the first intermediate in the aqueous cleavage of the Si-Si bond of SiH2(OH)-Si(SiH3)2GeH3 (a cluster model of SiGe) by OH⁻ (3 further explicit waters, etchant at 1 mol/L, associative path; at this point: adduct) was studied in B3LYP-D4/C-PCM, where its Si-Si distance (bond to the leaving group) equals 2.553 Å.

the second transition state in the aqueous oxidation of the Si-Si bond of SiH2(OH)-SiH(SiH3)2 (a cluster model of silicon) by HO2⁻ (3 further explicit waters, etchant at 1 mol/L, multistep oxidation; at this point: Si-O forms, Si-Si breaks, O-O breaks and H transfer) was studied in B3LYP-D4/C-PCM, where its Si-Si distance (bond to the leaving group) equals 2.517 Å and its magnitude of the imaginary frequency equals 235 cm-1.